DFT-PBEsol predicts that scheelite-type hafnium(IV) silicate has a static dielectric constant ε0 of 14.7. Experiment gives HfSiO4 (amorphous) a static permittivity of 15.

sX-LDA gives Ag3AlSn2Sr6 (C2) (+2% [001] uniaxial strain) a calculated bandgap of 0.00 eV.

TM gives Cs3La3S5Te (Cm) a cell volume per atom of 33.7 Å3/atom.

DFT-HSE06 gives BiCa2Rb2Sb (P4mm) (remark: doubtful) a hole effective mass (harmonic mean over directions) of 2.187 m₀.